First-principles data

cubic CaFe4As12 (space group Im-3, No. 204) | r2SCAN | density 6.73 g/cm³ | energy above competing phases 7 meV/atom | states at Fermi level 0.18 per eV per atom
triclinic Be2Al4GeSiN8 (space group P1, No. 1) | r2SCAN | volume 9.6 Å³ per atom